The point defect V(Te) in AgAl₃As₂Te₂ (space group P4̄m2) was studied in DD-RSH-CAM, where its transition level above valence band (0/-1) equals 0.90 eV, its transition level below conduction band (0/-1) equals 0.83 eV, its transition level above valence band (-1/-2) equals 1.47 eV and its transition level below conduction band (-1/-2) equals 0.26 eV.
Within r2SCAN, the (La(Hf)–Zr(Hf)) defect complex in monoclinic hafnia (space group P2₁/c) is found to have a transition level above valence band (0/-1) of 0.15 eV.